First-principles data

Compound, Space group, Method, CBM effective mass [m0]
Lu₂Al₃P₃S₃, #25, r²SCAN, 0.42